BaIn2Te4 (#97), neutral indium vacancy (V_In), In-rich chemical potentials / r²SCAN / defect formation energy 3.00 eV
CaLu2HfSe6 (#63), neutral selenium vacancy (V_Se), Se-rich chemical potentials / r²SCAN / defect formation energy 4.61 eV